Computed values

bare (100) face of MgO, F atom (bonded to Mg of the surface; one of 2 alike) of reacted NF3 (split into FN (on Mg and O) and 2 × F (on Mg)), coverage 0.71 per nm²
functional: r2SCAN on r2SCAN+rVV10 geometries
remark: other products may be lower
Bader effective charge of fluorine in the ground state: -0.69 e

Sc–O bond cleavage in ScCl₂(H₂O)-OSc(OH)₂(H₂O) (a cluster model of Sc₂O₃) by HF together with H₃O⁺ in aqueous solution, 3 further explicit waters, etchant at 1 mol/L, its parts already together, a path on which the metal first binds the new group
functional: PBE0-D3(BJ)/SMD//B3LYP-D4
remark: this method missed its lab check; the change with temperature is unreliable; the metal has fewer neighbors than in many solids, so may react far more easily than its film; the metal may hold too few waters; ωB97M-V's barriers on metals are below measured ones; forms with a further bridge, which can be much lower, were left out
log₁₀(k_TST/s⁻¹) per bond (80 °C, [preassociated etchant] = 1 M): 6.1